Simulation summary

Q: What does HSE06+rVV10 on r2SCAN+rVV10 geometries give for one Sc atom on free-standing graphene with a six-atom hole (one ring) whose 6 rim atoms each carry one H (remark: not checked against measurements)?
A: The through-plane migration barrier across the sheet from the landing site is 1.24 eV.

Q: What does r2SCAN+rVV10 give for Pd single atom on pristine InSe monolayer, free-standing (remark: not checked against measurements; a trap on the path costs more to leave)?
A: The through-plane migration barrier across the sheet from the landing site is 0.30 eV.

Q: What does r2SCAN+rVV10 give for Re (single atom) / free-standing pristine 1L 1T-SnS₂ (remark: not checked against measurements; a trap on the path costs more to leave)?
A: The through-plane migration barrier across the sheet from the landing site is 1.48 eV.

Task: estimate the r2SCAN+rVV10 result for one Co atom on free-standing monolayer 1T-HfS2 with two S vacancies, one in each face and as close as they can be (remark: not checked against measurements).
Answer: through-plane migration barrier across the sheet from the landing site 1.71 eV

Q: What does r2SCAN+rVV10 give for isolated Co atom on a suspended pristine 1H-MoSe₂ monolayer (remark: not checked against measurements)?
A: The through-plane migration barrier across the sheet from the landing site is 0.81 eV.

Q: What does RPBE on r2SCAN+rVV10 geometries give for single Bi atom on free-standing ML 1T-ZrS₂ with a top-bottom S vacancy pair at the shortest possible separation (remark: not checked against measurements; may not be converged; the empty opening is metastable; leaving the opening costs more)?
A: The through-plane migration barrier across the sheet from the landing site is 1.79 eV.

Q: What does rev-vdW-DF2 on r2SCAN+rVV10 geometries give for Cr (single atom) / free-standing pristine 1L 1T-HfSe₂ (remark: not checked against measurements; may not be converged)?
A: The through-plane migration barrier across the sheet from the landing site is 2.35 eV.

Q: What does r2SCAN+rVV10 give for single Ta atom on Se-deficient freestanding monolayer 1T-PtSe₂, one Se atom removed from the top surface (remark: not checked against measurements; may not be converged; from below, a trap on the path costs more to leave; assumes that the spin changes freely)?
A: The activation energy for passing through the sheet from above, starting from the landing site is 3.44 eV and the through-layer migration barrier for an atom landing on the lower face, relative to its landing site is 0.11 eV.

Q: What does HSE06+rVV10 on r2SCAN+rVV10 geometries give for Ta adatom on pristine freestanding monolayer h-BN (remark: not checked against measurements; assumes that the spin changes freely)?
A: The through-plane migration barrier across the sheet from the landing site is 4.09 eV.

Q: What does HSE06+rVV10 on r2SCAN+rVV10 geometries give for V single atom on pristine GaSe monolayer, free-standing (remark: not checked against measurements; a trap on the path costs more to leave; the highest hop lies on one face, not in the crossing)?
A: The through-plane migration barrier across the sheet from the landing site is 0.04 eV.

Task: estimate the rev-vdW-DF2 on r2SCAN+rVV10 geometries result for single V atom on freestanding h-BN monolayer with a 21.8° tilt grain boundary of pentagon-heptagon (5-7) pairs containing B-B bonds (remark: not checked against measurements; assumes that the spin changes freely).
Answer: activation energy for passing through the sheet from above, starting from the landing site 1.67 eV and through-layer migration barrier for an atom landing on the lower face, relative to its landing site 1.45 eV

Task: estimate the HSE06+rVV10 on r2SCAN+rVV10 geometries result for free-standing defect-free h-BN monolayer with one Al adatom, at 4% biaxial tensile strain (remark: not checked against measurements).
Answer: through-plane migration barrier across the sheet from the landing site 4.84 eV

Task: estimate the r2SCAN+rVV10 result for one Ru atom on free-standing single-layer 1H-MoS₂ with 2 S vacancies at nearest separation across the two faces, at +2% (tensile) biaxial strain (remark: not checked against measurements; assumes that the spin changes freely; leaving the opening costs more).
Answer: through-plane migration barrier across the sheet from the landing site 1.49 eV

Q: What does rev-vdW-DF2 on r2SCAN+rVV10 geometries give for Bi adatom on free-standing graphene with a 21.8° tilt grain boundary of pentagon-heptagon pairs (remark: not checked against measurements; assumes that the spin changes freely)?
A: The through-plane migration barrier across the sheet from the landing site is 9.60 eV.

Task: estimate the RPBE on r2SCAN+rVV10 geometries result for one Sn atom on suspended single-layer 1H-MoS₂ with two vertically aligned S vacancies, one per face (remark: not checked against measurements; the top is a crossing of two electronic states; assumes that the spin changes freely).
Answer: through-plane migration barrier across the sheet from the landing site 4.18 eV

Task: estimate the rev-vdW-DF2 on r2SCAN+rVV10 geometries result for one Bi atom on a free-standing 1H-MoS₂ sheet with a MoS3 vacancy complex cut from the top side, three S neighbours of the missing Mo being absent (remark: not checked against measurements; leaving the opening costs more).
Answer: activation energy for passing through the sheet from above, starting from the landing site 1.57 eV and through-layer migration barrier for an atom landing on the lower face, relative to its landing site 1.51 eV

Task: estimate the r2SCAN+rVV10 result for one Ag atom on free-standing single-layer 1H-MoS₂ with 2 S vacancies at nearest separation across the two faces, at +2% (tensile) biaxial strain (remark: not checked against measurements).
Answer: through-plane migration barrier across the sheet from the landing site 2.88 eV

Task: estimate the RPBE on r2SCAN+rVV10 geometries result for one Sn atom on free-standing graphene with a Stone-Wales defect (remark: not checked against measurements).
Answer: through-plane migration barrier across the sheet from the landing site 6.55 eV

Task: estimate the RPBE on r2SCAN+rVV10 geometries result for isolated Mn atom on a suspended pristine 1H-MoTe₂ monolayer (remark: not checked against measurements; a trap on the path costs more to leave).
Answer: through-plane migration barrier across the sheet from the landing site 0.82 eV

Q: What does RPBE on r2SCAN+rVV10 geometries give for isolated antimony atom on a free-standing hexagonal BN monolayer with a quadruple vacancy, formed by removing one B atom and the three atoms bonded to it (remark: not checked against measurements)?
A: The through-plane migration barrier across the sheet from the landing site is 2.66 eV.

Q: What does RPBE on r2SCAN+rVV10 geometries give for single Ag atom on free-standing graphene with a six-atom vacancy (one ring removed) whose 6 edge atoms are each terminated by one H (remark: not checked against measurements)?
A: The through-plane migration barrier across the sheet from the landing site is 1.42 eV.

Q: What does HSE06+rVV10 on r2SCAN+rVV10 geometries give for single K atom on freestanding monolayer 1H-MoS₂ with an O_S substitutional defect in the upper face (remark: not checked against measurements)?
A: The activation energy for passing through the sheet from above, starting from the landing site is 9.70 eV and the through-layer migration barrier for an atom landing on the lower face, relative to its landing site is 9.26 eV.

Task: estimate the RPBE on r2SCAN+rVV10 geometries result for one Ni atom on free-standing pristine monolayer 1H-MoS2 (remark: not checked against measurements).
Answer: through-plane migration barrier across the sheet from the landing site 3.85 eV

Q: What does r2SCAN+rVV10 on rev-vdW-DF2 geometries give for single Mn atom on freestanding monolayer 1H-TaS₂ with an O_S substitutional defect in the upper face (remark: not checked against measurements; assumes that the spin changes freely; noisy, as this method makes the sheet falsely magnetic)?
A: The activation energy for passing through the sheet from above, starting from the landing site is 3.51 eV and the through-layer migration barrier for an atom landing on the lower face, relative to its landing site is 3.47 eV.

Q: What does r2SCAN+rVV10 give for single Co atom on suspended single-layer 1H-WSe₂ with one V_Se in the top face (remark: not checked against measurements)?
A: The activation energy for passing through the sheet from above, starting from the landing site is 2.84 eV and the through-layer migration barrier for an atom landing on the lower face, relative to its landing site is 0.96 eV.

Task: estimate the HSE06+rVV10 on r2SCAN+rVV10 geometries result for isolated lead atom on a free-standing hexagonal BN monolayer with a quadruple vacancy, formed by removing one N atom and the three atoms bonded to it (remark: not checked against measurements; leaving the opening costs more).
Answer: through-plane migration barrier across the sheet from the landing site 0.06 eV

Task: estimate the r2SCAN+rVV10 result for Sr adatom on pristine freestanding monolayer h-BN (remark: not checked against measurements).
Answer: through-plane migration barrier across the sheet from the landing site 9.02 eV

Task: estimate the r2SCAN+rVV10 result for Cu (single atom) / free-standing pristine 1L 1T-HfSe₂ (remark: not checked against measurements; may not be converged).
Answer: through-plane migration barrier across the sheet from the landing site 2.15 eV

Q: What does r2SCAN+rVV10 give for Pd (single atom) / free-standing pristine 1L 1T-SnS₂ (remark: not checked against measurements)?
A: The through-plane migration barrier across the sheet from the landing site is 2.14 eV.

Q: What does rev-vdW-DF2 on r2SCAN+rVV10 geometries give for one Na atom on suspended single-layer 1H-MoS₂ with two adjacent S2 double vacancies, each an empty column (remark: not checked against measurements)?
A: The through-plane migration barrier across the sheet from the landing site is 3.99 eV.

Q: What does RPBE on r2SCAN+rVV10 geometries give for Sb (single atom) / free-standing pristine 1L 1T-HfS₂ (remark: not checked against measurements; may not be converged)?
A: The through-plane migration barrier across the sheet from the landing site is 3.25 eV.

Task: estimate the RPBE on r2SCAN+rVV10 geometries result for single Au atom on S-deficient freestanding monolayer 1T-TiS₂, one S atom removed from the top surface (remark: not checked against measurements).
Answer: activation energy for passing through the sheet from above, starting from the landing site 2.74 eV and through-layer migration barrier for an atom landing on the lower face, relative to its landing site 1.32 eV